Calculations on InAgMg2S4 [Cm, No. 8] with DD-r²SCANH yield a computed largest energy gap near the Fermi level of 2.335 eV and a computed energy of the lowest unoccupied state relative to the highest occupied state of 2.335 eV.
Calculations on Sc substituting for Ba in 2H-BaNiO3 [P63/mmc] (1 in 6) with BEEF-vdW yield a computed largest energy gap near the Fermi level of 0.928 eV and a computed energy of the lowest unoccupied state relative to the highest occupied state of 0.928 eV.